{"compound": "ScAsS", "space_group": "No. 156", "method": "r²SCAN", "shear elastic modulus [GPa]": 27, "Young modulus [GPa]": 65}
{"compound": "half-Heusler CoHfAs", "method": "r²SCAN", "shear elastic modulus [GPa]": 93, "Young modulus [GPa]": 236}
{"compound": "delta-SnAu", "space_group": "No. 194", "method": "r²SCAN", "shear elastic modulus [GPa]": 23, "Young modulus [GPa]": 64, "observed": "Young's modulus = 71 GPa (δ, bulk specimen, resonance)"}
{"compound": "BiPt₂Hf₂KSb₂", "space_group": "No. 156", "method": "r²SCAN", "shear elastic modulus [GPa]": 29, "Young modulus [GPa]": 76}
{"compound": "ordered Hf₀.₅Zr₀.₂₅Ti₀.₂₅N", "space_group": "No. 166", "method": "r²SCAN", "shear elastic modulus [GPa]": 172, "Young modulus [GPa]": 425}
{"compound": "Mn₅HgTl₂Rb₂Te₈", "space_group": "No. 18", "method": "r2SCAN+rVV10", "shear elastic modulus [GPa]": 10, "Young modulus [GPa]": 27}
{"compound": "CuLi₂Sb", "space_group": "No. 194", "method": "r²SCAN", "shear elastic modulus [GPa]": 32, "Young modulus [GPa]": 78}
{"compound": "BaNaP", "space_group": "No. 189", "method": "r2SCAN+rVV10", "shear elastic modulus [GPa]": 25, "Young modulus [GPa]": 61}
{"compound": "ReNaN₂", "space_group": "No. 194", "method": "r²SCAN", "shear elastic modulus [GPa]": 128, "Young modulus [GPa]": 315}
{"compound": "Pt₃S₂", "space_group": "No. 71", "method": "r2SCAN+rVV10", "shear elastic modulus [GPa]": 44, "Young modulus [GPa]": 122}
{"compound": "Ta₂Ca₂O₆F", "space_group": "No. 227", "method": "GGA-PBEsol", "shear elastic modulus [GPa]": 37, "Young modulus [GPa]": 104}
{"compound": "Be₄P₂S", "space_group": "No. 119", "method": "r2SCAN+rVV10", "shear elastic modulus [GPa]": 78, "Young modulus [GPa]": 184}
{"compound": "β-CdP2", "space_group": "P43212", "method": "r²SCAN", "shear elastic modulus [GPa]": 30, "Young modulus [GPa]": 78}
{"compound": "Sn₂ThN", "space_group": "No. 129", "method": "r²SCAN", "shear elastic modulus [GPa]": 25, "Young modulus [GPa]": 67}
{"compound": "AlBeF₅", "space_group": "No. 15", "method": "r²SCAN", "shear elastic modulus [GPa]": 38, "Young modulus [GPa]": 93}
{"compound": "SnSb₅Te₄", "space_group": "No. 139", "method": "r2SCAN+rVV10", "shear elastic modulus [GPa]": 13, "Young modulus [GPa]": 36}
{"compound": "TiCuNa₂O₄", "space_group": "No. 15", "method": "r2SCAN+U", "shear elastic modulus [GPa]": 67, "Young modulus [GPa]": 169}
{"compound": "BiNiCoZr₂BaSb₂", "space_group": "No. 156", "method": "r²SCAN", "shear elastic modulus [GPa]": 48, "Young modulus [GPa]": 119}
{"compound": "AuLiGe₂Cl₆", "space_group": "No. 1", "method": "r²SCAN", "shear elastic modulus [GPa]": 3, "Young modulus [GPa]": 9}
{"compound": "Be₃ZnTe₄", "space_group": "No. 121", "method": "r²SCAN", "shear elastic modulus [GPa]": 37, "Young modulus [GPa]": 91}
{"compound": "SiBCP", "space_group": "No. 160", "method": "r2SCAN+rVV10", "shear elastic modulus [GPa]": 175, "Young modulus [GPa]": 402}
{"compound": "In₂Ca₃O₄", "space_group": "No. 164", "method": "r²SCAN", "shear elastic modulus [GPa]": 20, "Young modulus [GPa]": 52}
{"compound": "Na₅Sb", "space_group": "No. 59", "method": "r²SCAN", "shear elastic modulus [GPa]": 7, "Young modulus [GPa]": 17}
{"compound": "FeMnBaF₇", "space_group": "No. 14", "method": "r2SCAN+U", "shear elastic modulus [GPa]": 21, "Young modulus [GPa]": 56}